Task: estimate the PET-OMat-S (machine-learned potential) result for ordered Ta0.5Nb0.5P (space group No. 25) (under biaxial strain of +1.5% in the (010) plane).
Answer: mean atomic volume 16.3 Å³ per atom